Simulation summary

Compound; Symmetry; System; Method; Remark; Result; experimental value
monoclinic ZrO2; P21/c; F on O's site next to Ti on Zr's site; r2SCAN; -; "(0/1+) defect level above the top of the valence band 3.03 eV; (1-/0) defect level above the top of the valence band 3.99 eV"; -
Ca2Pt2Cd; Immm; (011)-oriented surface, Pt-terminated, with Ca beneath; r2SCAN; -; work function Φ 3.2 eV; -
Ga3AlP4; I-42m; C(P), at the defect's most favorable μ limit; r2SCAN with HSE06 band edges; -; "formation energy in the 0 charge state with the Fermi level at the valence band maximum 2.32 eV; formation energy in the -1 charge state with the Fermi level at the valence band maximum 2.39 eV"; -
BaCa2Te3; P-3m1; (10-10) surface, ending in Ca (out of CaTe) over Te (out of CaTe) and BaTe; r2SCAN+rVV10; -; mean tensile surface stress (τ11 + τ22)/2 -0.3 N/m; -
CaTa2O6; Pnma; -; r2SCAN; -; formation energy per atom -3.3 eV atom⁻¹; -
Hg0.114Zn0.886Se; F-43m; chemically disordered alloy; r2SCAN+rVV10; -; formation energy per atom -0.8 eV atom⁻¹; -
stannite Cu2CdGeSe4; I-42m; interstitial H; r2SCAN with HSE06 band edges; -; "(0/1+) defect level above the top of the valence band 0.84 eV; (0/1+) defect level below the bottom of the conduction band 0.01 eV"; -
Sc8CO3N3; R-3m; (0001) surface, ending in 3 Sc over CO3; r2SCAN; -; work function Φ 4.2 eV; -
Ba4MgSi2N6; Fddd; (010)-oriented surface, N-terminated, with Ba4MgSi2N4 beneath, from the bulk band edges; r2SCAN; -; ionisation energy 2.8 eV; -
rutile HfO2; -; F(O); r2SCAN with HSE06 band edges; -; "(0/1+) defect level above the top of the valence band 5.14 eV; (0/1+) defect level below the bottom of the conduction band 0.49 eV"; -
Sr3SiO5; P4/ncc; (001)-oriented surface, terminated by a half-occupied layer of Sr, with O beneath; r2SCAN; -; outward relaxation of surface Sr atoms relative to the slab center -0.32 Å; -
GaCr4S8; F-43m; (111)-oriented surface, Cr-terminated, with 3 S beneath; r2SCAN; -; work function Φ 4.6 eV; -
Na3As-type Rb3Sb; -; Ba(Rb), 4f position, fractional coordinates 1/3, 2/3, 0.58; r2SCAN+rVV10 with HSE06 band edges; -; "(0/1+) defect level above the top of the valence band 0.63 eV; (0/1+) defect level below the bottom of the conduction band 0.02 eV"; -
La2Y2Sn2O; I4/mmm; (103)-oriented surface, terminated by a half-occupied layer of Y, with La beneath; r2SCAN; -; work function Φ 2.4 eV; -
RbIn5S8; C2/m; interstitial S, in the growth that favours it most; r2SCAN with HSE06 band edges; further charges may be stable; formation energy ΔEf with the Fermi level at the center of the bandgap 0.80 eV; -
In2Te3; Imm2; (110)-oriented surface, Te-terminated, with In beneath, from the bulk band edges; r2SCAN+rVV10; -; ionisation energy 5.2 eV; -
MgO; -; Na(Mg), at the defect's most favorable μ limit; r2SCAN with HSE06 band edges; further charges may be stable; formation energy ΔEf with the Fermi level at the center of the bandgap -0.68 eV; -
Zr2SeS3; C2/m; self-trapped hole; r2SCAN+rVV10; no self-trapped carrier was found; EST 0.00 eV; -
double perovskite NaBa2ReO6; -; (110)-oriented surface, terminated by 2 O, with NaBa2ReO2 beneath, from the bulk band edges; HSE06; -; electron affinity χ 3.2 eV; -
Cs2ReO3Cl3; Pnma; (101)-oriented surface, terminated by 2 Cl, with CsCl beneath; r2SCAN+rVV10; -; outward relaxation of surface Cl atoms relative to the slab center -0.06 Å; -
K2ReOCl5; Pnma; (100)-oriented surface, terminated by a half-occupied layer of O2Cl2, with Re, 2 Cl, 2 K, Cl, 2 Cl, Cl, 2 K, 2 Cl, Re and O2Cl2 beneath; r2SCAN+rVV10; -; "outward relaxation of surface Cl atoms relative to the slab center -0.08 Å; outward relaxation of surface O atoms relative to the slab center 0.01 Å"; -
GaAs; -; Va(As)–Va(Ga) complex; r2SCAN; -; "metastable (1-/0) defect level above the top of the valence band 0.68 eV; metastable (2-/1-) defect level above the top of the valence band 0.33 eV"; -
tetragonal Ta; P4_2/mnm; (001)-oriented surface, terminated by a half-occupied layer of Ta, with 11 Ta beneath; r2SCAN; -; work function Φ 3.9 eV; Ta (Im-3m): work function = 4.15 eV (single crystal, (001) face)
Ag2FeSnSe4; Pmn21; (010) surface, ending in 2 Se over 2 Ag, from the bulk band edges; r2SCAN+rVV10; -; electron affinity χ 4.8 eV; -